Simulation summary

At the HSE06+D3(BJ) level, a neutral Hgᵢ center in Ca₂HgBr₆ (space group C2/m, No. 12) (27-atom cell, from the pure elements) (remark: doubtful: it includes the strain energy of another functional's geometry) shows a formation enthalpy of 0.78 eV.